compound & space group & case & theory & result \\
\hline
Sr$_{2}$AuBiO$_{6}$ & No. 12 & (010) biaxial strain, ε = -0.8% & r²SCAN & largest Bi–ligand distance in the first coordination shell 2.156 Å; relative change in the (010) interplanar spacing 0.773 % \\
TiAgAl$_{3}$ & No. 156 & - & GGA-PBEsol & K$_{0}$ 95 GPa \\
CuHg$_{2}$GaS$_{4}$ & No. 82 & - & PET-OMAD-S (machine-learned potential) & VRH shear modulus G 21.96 GPa; E$_{Hill}$ 59.58 GPa; C11 87.46 GPa; C12 61.97 GPa; C13 60.71 GPa; C33 82.48 GPa \\
Cd$_{5}$S$_{2}$Se$_{2}$Te & No. 160 & - & GGA-PBEsol & cell volume per atom 27.8 Å^3/atom \\
BaSrTiSe$_{4}$ & No. 11 & - & HSE & E$_{form}$ -1.86 eV per atom \\
La$_{4}$Se$_{3}$SCl$_{4}$ & No. 6 & (001) biaxial strain, ε = +1.2% & r²SCAN & a-axis lattice constant 7.691 Å; b-axis length 4.400 Å; c-axis length 9.030 Å; density 5.251 g/cc; average nearest-neighbor distance 2.968 Å; distance from chlorine to the closest atom in its first coordination shell 2.892 Å \\
K2AlTlTe4 & I-42m & - & r²SCAN & a-axis lattice constant 8.694 Å; c-axis length 7.288 Å; density 4.943 g/cc; average nearest-neighbor distance 2.932 Å \\
Mg3Ir2ZnSi2 & P3m1 & - & r²SCAN & basal-plane ρ$_{e}$-ph at 300 K 6.473 μΩ-cm; electron-phonon mass enhancement parameter λ 0.245; electron MFP at 300 K 21.07 nm \\